According to r2SCAN+rVV10, a vacuum-separated HfO2 (101) slab containing 5 cation planes and constructed from the non-centrosymmetric orthorhombic structure (space group Pca2_1) (polar axis along c, clean surfaces) (remark: not checked against measurements; includes the effect of the field from its faces' net charge; it may have no barrier to the lower form; only metastable) has a relative energy (vs. this slab's lowest-energy structure found) of 29 meV per cation.
According to r2SCAN+rVV10, an unsupported 8-cation-layer ZrO2 (100) slab cleaved from the tetragonal P42/nmc phase (3 adsorbed HF per face per 37 Å² surface unit cell, indices based on a 3.6 × 3.6 × 5.2 Å unit cell) (remark: not checked against measurements; it may have no barrier to the lower form; only metastable) has a relative energy (vs. this slab's lowest-energy structure found) of 35 meV per cation.